Computed values

| Crystal | Symmetry | System | Functional | Remark | Result |
|---|---|---|---|---|---|
| MoOCl₃ + SiCl₃ → MoOCl₂ + SiCl₄ (abstraction, gas phase) | - | - | r2SCAN-D4//ωB97X-D3(BJ) | the same calculation in ωB97M-V missed its lab check on activation energies | transition-state enthalpy relative to the separated reactants at 298 K for the triplet pathway -41.2 kJ mol⁻¹ |
| amorphous In-Ga-Zn oxide (In:Ga:Zn = 1:1:4) | - | O atom (bonded to 4 Zn; 3.14 Å from the defect) at an O vacancy with one H 4.2 Å away (charge -1; as H on metal; the missing O was bonded to 4 Zn; the metals nearest to the vacant site are Zn at 1.5 Å, Zn at 1.7 Å, In at 2.1 Å, Zn at 2.7 Å and Zn at 3.3 Å) | HSE06 on r2SCAN geometries | such values missed their lab check; a learned potential made the glass; it may ionize in a larger cell; metals trap two of the electrons, and in HSE06 such forms are almost never as stable as charge +1 | NQCC C_Q for ¹⁷O -2.44 MHz |
| bare Nb(110) | - | ordered monolayer of the carboxylic acid C5H10O2 (R-COOH → RCOO* + ½ H2, R = butyl), 3.72 molecules per nm², 2 per cell | r2SCAN+rVV10 on rev-vdW-DF2 geometries | not checked against measurements | substrate work function before coating 4.67 eV |
| the reaction 2 Ni(PF3)4(g) + 3/2 [AlCl3]2(g) + 9/2 H2(g) → Ni2Al3(s) + 8 PF3(g) + 9 HCl(g) | - | - | r2SCAN+rVV10//rev-vdW-DF2 | this method missed its lab check, putting depositions too far uphill | reaction energy (electronic) 13.67 eV; ΔG_rxn (200 °C, each gas at 1 bar) 6.42 eV; ΔG_rxn (300 °C, each gas at 1 bar) 5.02 eV; ΔG_rxn (400 °C, each gas at 1 bar) 3.66 eV |
| InGaZnO₄ (amorphous) | - | Zn atom (bonded to 3 O; to 4 O without the defect; 2.26 Å from the defect) at an O vacancy (charge +2; the missing O was bonded to 4 Zn; nearest metals Zn at 2.3 Å, Zn at 2.4 Å, Zn at 2.4 Å, Zn at 3.3 Å and Zn at 3.4 Å) | HSE06 on r2SCAN geometries | such values missed their lab check; a learned potential made the glass | ⁶⁷Zn quadrupole coupling constant (C_Q) 47.7 MHz |
| N_Si–H complex near the SiO₂/Si(001) interface (model 3) | - | depth in a-SiO₂ = 0.8 Å, relative to interface 1 | hybrid DFT (HSE06) | one site in one model; shallow levels aren't counted | most stable charge state over the full Si bandgap 0.00 e |
| monoclinic ZrO₂ | - | Nb(Zr) center, charge -1, spin 1, about C1 symmetry, nucleus: Zr with 7 O at 2.05 to 2.29 Å, 3.43 Å from the atom with the most spin | hybrid DFT (HSE06) | hardly checked against measurements for such a metal; the isotropic part is numerically unsure by about 3 MHz; the isotropic part lacks core polarization | ⁹¹Zr principal hyperfine coupling constant of smallest magnitude -2.30 MHz; intermediate-magnitude principal value of the ⁹¹Zr hyperfine tensor -2.73 MHz; zirconium-91 principal hyperfine coupling (largest in magnitude) -2.94 MHz |
| AlClI* → AlI* + Cl* on η2-CuAl(001) (Al/Cu-terminated, axis convention b < c < a) | - | - | RPBE//rev-vdW-DF2 | this method puts whole depositions too far uphill | reaction energy relative to isolated adsorbed species, without coadsorbate interactions -0.13 eV |
| tungsten interstitial in hydrogenated silicon nitride glass (SiN:H), 20 at.% hydrogen | - | for q = 0, averaged over cells with only the lowest-energy site of each counted | PBEsol on r2SCAN geometries | not checked against measurements; the glass is a bond-switching model | solution energy relative to bulk W 2.32 eV; solution energy (atomic W reference) -6.82 eV |
| the reaction Al(CH3CH(CH2)CH3)2(Cp)* → Al(CH3CH(CH2)CH3)2* + (Cp)* on Al/Cu-terminated θ-CuAl2(101) | - | - | optB88-vdW//rev-vdW-DF2 | this method puts whole depositions too far uphill | reaction energy relative to isolated adsorbed species, without coadsorbate interactions -0.18 eV |
| fluorinated monoclinic HfO2(-111), with 18.3 F per nm² | - | ligand transfer F* + TiCl4 → Cl* + TiFCl3, which hands Cl to a top Hf atom (originally bonded to 5 F and 3 O; already with 1 Cl in place of as many F), 1.31 nm² cell | RPBE//r2SCAN+rVV10 | r2SCAN+rVV10 missed its lab check on barriers; the saddle may be that of another motion; the starting surface has a lower form; the surface is metastable, as it has a lower form | Ea (relative to an intermediate) 0.41 eV |
| ZrSi2 | Cmcm | Na on Zr's site, rich limits set by the pure elements or spontaneous vacancies, ignoring other compounds | RPBE on r2SCAN geometries | not checked against measurements | Na impurity formation energy in the Zr-rich limit, referenced to bulk Na 3.13 eV; Na impurity formation energy in the Si-rich limit, referenced to bulk Na 1.47 eV |
| gaseous Ir(C5Me5)(CO) | - | name: carbonyl(pentamethylcyclopentadienyl)iridium | G0W0@ωB97X-D3(BJ)//ωB97X-D3(BJ) | not checked against measurements; a ground state's spin is unsure | binding energy of occupied level 31 counted down from the HOMO, degenerate levels counted once 27.4 eV; binding energy of occupied level 32 counted down from the HOMO, degenerate levels counted once 33.3 eV |
| aqueous cleavage of the Ge-Si bond of Ge(OH)2-Si on an edge of a ten-atom cage cut from silicon and capped with H, as on a (100) face, with Si elsewhere (a cluster model of SiGe) by HF | - | associative pathway, 3 additional explicit waters, etchant concentration 1 mol/L | ωB97M-V/SMD//B3LYP-D4 | this method missed its lab check; no saddle was found, so a constrained structure stands in for it | second-step (Ge–Si bond scission) transition-state electronic energy relative to the reactants at infinite separation 63.8 kJ mol⁻¹ |
| zinc-blende GaP | F-43m | Cd on Ga's site next to O on P's site, charge -1, spin 1/2, about C3v symmetry, nucleus: P with 4 Ga at 2.36 to 2.38 Å, 6.08 Å from the atom with the most spin, mean of 6 alike | hybrid DFT (HSE06) | this charge is never the stable one; probably depends on the cell's size | Voronoi spin population of the atom 0.009 electrons; s-projected spin magnetization within the atom's PAW sphere 0.003 electrons; atomic p spin population ρp (PAW sphere) 0.002 electrons |
| initially unpassivated ruthenium (10-10) surface with hydrogen adsorbed to an areal density of 1.1 atoms/nm² | - | reaction 1/2 H2(g) → H(surface), surface unit cell of 0.92 nm² | r2SCAN+rVV10 | this method missed its lab check; r2SCAN+rVV10's magnetism here may be an artefact | average ΔE of reaction over the coverage range from zero to the present coverage -0.63 eV |
| aqueous conversion of [Ce(C6H5O7)(H2O)5]⁺ (dodecahedral, singlet, ligand bound by 1 alcohol O and 2 carboxyl O, protonated at carboxyl O) to [Ce(C6H6O7)(OH)(H2O)3]⁺ (pentagonal bipyramidal, singlet, ligand bound by 1 alcohol O and 2 carboxyl O, protonated at carboxyl O ×2) | - | balanced by liquid water; ligand, in any protonation state: citrate | LC-ωPBE-D3(BJ)/SMD//B3LYP-D4 with no outer waters | not checked against measurements | standard-state Gibbs free energy change (25 °C) 2.2 kJ mol⁻¹ |
| wurtzite AlN | P63mc | Sr on Al's site, net spin 2 μB at charge +1 and 1 μB at charge 0 | DFT (r2SCAN) | such values missed their lab check | PL FWHM (0 K, electron capture, initial charge +1) 0.38 eV |
| polar orthorhombic HfO₂ (space group 29) with cation-site Er at 6.25% and compensating O vacancies on 1.56% of the O sublattice | - | (111) film biaxially strained by 0%, one Hf₃₀Er₂O₆₃ SQS, P reversal in 32 f.u., lowest path found, path unconstrained | DFT (PBEsol) | not checked against measurements | polarization switching barrier 45.1 meV per formula unit |
| gas-phase dissociative ionization e⁻ + SnH3(NHtBu) → SnH2(NHtBu) + H⁺ + 2 e⁻ | - | - | CCSD(T)//ωB97X-D3(BJ) | not checked against measurements | thermochemical onset at 0 K 16.68 eV |
| loss of one O atom from adsorbed MoO₂I₂ to the Mo(321) surface, leaving MoOI₂* and O*, at an oxygen precoverage of 10.8 atoms per nm² | - | 1.11 nm² surface supercell | harmonic transition-state theory on RPBE//rev-vdW-DF2 | the layer rearranges into a higher form than its reference, and a lower one may exist; it may split as it lands; the barrier may be far too high, as the path may not begin at the reactant's lowest pose; the saddle has no imaginary mode on a rigid slab; may be too fast, as any rise to the separated fragments isn't counted | log10 k_fwd (s⁻¹) at 200 °C 6.5; log10 k_fwd (s⁻¹) at 300 °C 7.7; log10 k_fwd (s⁻¹) at 400 °C 8.5 |
| TiAlN₂ | I4₁/amd | Re(Ti) center, alloy with an ordered atomic arrangement | RPBE on r2SCAN geometries | not checked against measurements | solution energy of Re relative to bulk Re and bulk Ti 3.94 eV |
| oxygen vacancy in amorphous In–Sn–O (In:Sn = 5:1) | - | - | DFT (r2SCAN) | a learned potential made the glass; probably too shallow; leaves out levels buried in the valence band; some of its traps are shallow in r2SCAN, and may ionise in a larger cell | SD over sites of the filled KS defect level, q = 0 0.18 eV |
| unmodified nickel (111) | - | ordered monolayer of the phosphonic acid C8H19O3P (R-PO(OH)2 → RPO3* + H2, R = octyl), 3.21 molecules/nm², 1 per cell | r2SCAN+rVV10 on rev-vdW-DF2 geometries | not checked against measurements; uncertain by about 0.2 μB | Δμ_spin of the ferromagnetic slab (coated − uncoated) 0.3 μB per molecule |
| non-crystalline In-Zn oxide of metal composition In:Zn = 2:1 | - | O atom (bonded to 2 In and 1 Zn; 2.66 Å from the defect) at interstitial H (charge +1; as a hydroxyl; nearest metals In at 2.6 Å, In at 2.6 Å, In at 2.6 Å, In at 2.7 Å and Zn at 2.8 Å) | DFT (r2SCAN) | such values missed their lab check; a learned potential made the glass; includes a lasting rearrangement of the glass | NQCC C_Q for ¹⁷O 5.21 MHz; electric field gradient asymmetry parameter 0.52 |
| OH/NH-terminated β-Si₃N₄(0001) (6.0 and 6.0 nm⁻², respectively) | - | reaction O-H* + InMe3 → O-InMe2* + CH4 (first ligand exchange), 1.50 nm² surface cell | HSE06-D3(BJ)//r2SCAN+rVV10 with a CCSD(T) cluster correction | not checked against measurements | adsorption energy prior to reaction (negative values indicate binding) -0.89 eV; reaction energy with reactants and products at infinite separation -1.58 eV; energy of the adsorbed products relative to the separated reactants, prior to desorption -1.80 eV; energy cost of releasing the product molecule from the surface into the gas phase 0.22 eV |
| Si(100)-(2×1), with one H on each dimer atom | - | band of the C-H stretch of CH2 bonded to C and N (the highest in wavenumber of 4 such; one mode per cell) at the reacting site after the step Si-H* + Hf(NEt2)4 → Si-Hf(NEt2)3* + HNEt2, 1.2 nm² cell | rev-vdW-DF2 | the product may have lower forms | mean length of the bonds involved in the stretch 1.103 angstrom |
| single Pt atom on suspended pristine single-layer 1H-WSe₂, 4% biaxial tension applied | - | at the highest point of the minimum-energy path through the sheet | r2SCAN+rVV10 | the top is a crossing of two electronic states | vertical distance from the sheet midplane 1.04 angstrom; net atomic charge of Pt from Bader analysis -0.42 e; minimum Pt–Se separation 2.39 angstrom; minimum Pt–W separation 2.47 angstrom; deformation energy, E_def, of the 2D sheet 4.90 eV |
| zinc-blende InP | - | Pd(In) center, total magnetic moment 2 μB for q = -1 and 1 μB for q = -2 | DFT (r2SCAN) | the spin is unsure; one charge would lose its carrier to a band; from an extrapolated curve; such barriers missed their lab check, and real ones can be far lower | height of the crossing point above the initial-state minimum in the configuration coordinate diagram, hole capture at q = -2 1.25 eV |
| MnCl₂ surface with (10-14) orientation | - | reaction Mn* + 2 Cl* + C2H6(g) → Mn vacancy + MnCl(C2H5)(g) + HCl(g) at a top Mn atom (originally bonded to 5 Cl), surface unit cell of 1.58 nm² | rev-vdW-DF2//r2SCAN+rVV10 | r2SCAN+rVV10 missed its lab check on which materials etch | overall reaction energy, normalized per atom removed 4.43 eV |
| non-crystalline Ga-Zn oxide of metal composition Ga:Zn = 2:1 | - | Zn atom (bonded to 4 O; 2.37 Å from the defect) at interstitial H (charge -1; as a hydroxyl; nearest metals Zn at 2.4 Å, Ga at 2.4 Å, Ga at 2.4 Å, Zn at 2.5 Å and Ga at 2.6 Å) | DFT (r2SCAN) | such values missed their lab check; a learned potential made the glass; metals trap two of the electrons; includes a lasting rearrangement of the glass | ⁶⁷Zn quadrupole coupling constant (C_Q) -34.1 MHz; electric field gradient asymmetry parameter 0.85 |
| the transition state of the gas-phase protolysis MoCp2Cl2 + HCl → MoCpCl3 + CpH | - | triplet path | ωB97X-D3(BJ) | - | length of the Mo-C bond being cleaved 2.33 angstrom; MBO of the breaking Mo–C bond 0.88; length of the H-Cl bond being cleaved 1.43 angstrom; MBO of the breaking H–Cl bond 0.63; length of the developing molybdenum–chlorine bond 2.50 angstrom; Mayer bond order between the bond-forming Mo and Cl atoms 0.63 |